Simulation summary

Calculations on Fe replacing Ag (Fe_Ag) in AgNCO (Cmcm) (1 out of 8) with rVV10 yield a substitution energy E_sub of 0.62 eV.
With LDA, we obtain for Pt replacing Pd (Pt_Pd) in SrMgPdAg (R3m) (1 out of 8) (remark: doubtful: it includes the strain energy of another functional's geometry) a substitution energy E_sub of -0.40 eV.
Calculations on Sr replacing Mg (Sr_Mg) in geikielite (MgTiO3) (1 out of 14) with SevenNet-0+D3(BJ) (machine-learned potential) yield a substitution energy E_sub of 0.52 eV.
With OFR2, we obtain for Se replacing Sb (Se_Sb) in NaHgPbSb (F-43m) (1 out of 8) a substitution energy E_sub of -0.56 eV.
Calculations on O replacing S (O_S) in MgCdZn2S4 (I-42m) (1 out of 20) with r2SCAN+D3(BJ) yield a substitution energy E_sub of -0.86 eV.
Calculations on Ga replacing Al (Ga_Al) (next to 2 Co and 6 Fe) in FeCoAl2 (Pmma) (1 out of 16) with SevenNet-0 (machine-learned potential) yield a substitution energy E_sub of 0.48 eV.
Calculations on Si replacing Ge (Si_Ge) in SrMg6Ge2 (P4/mmm) (1 out of 8) with BEEF-vdW yield a substitution energy E_sub of 0.36 eV.
Calculations on Hf replacing Zr (Hf_Zr) in ScZrPd6 (P4/mmm) (1 out of 4) with r2SCAN yield a substitution energy E_sub of -0.17 eV.
With MACE-MPA-0 (machine-learned potential), we obtain for As replacing Te (As_Te) (site 2 of 4) in Pb3Sn2SeTe4 (Cm) (1 out of 12) a substitution energy E_sub of 1.08 eV.
Calculations on P replacing B (P_B) in AlB2-type ScB2 (1 out of 16) with PBEsol yield a substitution energy E_sub of -0.39 eV.
Calculations on Sb replacing Si (Sb_Si) in BaAu2SiSe4 (I222) (1 out of 4) with r2SCAN+rVV10+SOC (remark: doubtful: it includes the strain energy of another functional's geometry) yield a substitution energy E_sub of 1.84 eV.
With r2SCAN, we obtain for Hf replacing Y (Hf_Y) in YRhZn4 (F-43m) (1 out of 4) a substitution energy E_sub of 1.03 eV.
With PBEsol, we obtain for Au substituting for V in VCo3 (Pm-3m) (1 in 8) a substitution energy E_sub of 2.98 eV.
Calculations on Al replacing Zn (Al_Zn) in LaPdCuZn (R3m) (1 out of 8) with r2SCAN+SOC (remark: doubtful: it includes the strain energy of another functional's geometry) yield a substitution energy E_sub of -0.41 eV.
With r2SCAN, we obtain for H substituting for O in Ba2ZrSnO6 (I4/mmm) (1 in 18) a substitution energy E_sub of 5.90 eV.
Calculations on Ge replacing C (Ge_C) (next to 2 Ta and 4 Ti) in TaTi3C4 (Pm-3m) (1 out of 16) with r2SCAN+SOC (remark: doubtful) yield a substitution energy E_sub of 4.27 eV.